Calculations on the band of the O-H stretch of weakly hydrogen-bonded OH bonded to Si (one mode per cell) at the reacting site before the step O-H* + SiMe3(NMe2) → O-SiMe3* + HNMe2 on hydroxylated α-quartz SiO2(10-10) with 7.6 vicinal Si–OH per nm² (1.3 nm² cell) with r2SCAN+rVV10 yield an average bond length for the stretching mode of 0.971 angstrom, a bond-projected interatomic force constant in Cartesian coordinates of 45.8 eV/Å² and a d(H···O) of 2.21 angstrom.